DFT results

Crystal  Symmetry  Method  Bulk modulus of elasticity [GPa]
Y2CoSn4  Amm2, #38  r2SCAN  69.5
SrZnO2  Pnma, #62  r2SCAN  103
AgBi5Nb4O18  Cm  r2SCAN  66.5
Ni5In3  Cmmm  r2SCAN  150
Ba2Bi2O5  P21/c, #14  r2SCAN  43.5
La13Ga2  P-1, #2  r2SCAN  23.1
BaZr(PO4)2  P-3  r2SCAN  34.8
La3ScMg4  P4/mmm, #123  r2SCAN  35.0
Ba4Sr3Mg2  C2/m, #12  r2SCAN  10.7
Ti8C5  R-3m, #166  r2SCAN  159
RhPd3In4  P4/mmm, #123  r2SCAN  141
SrCa2Au  Pnma  r2SCAN  18.9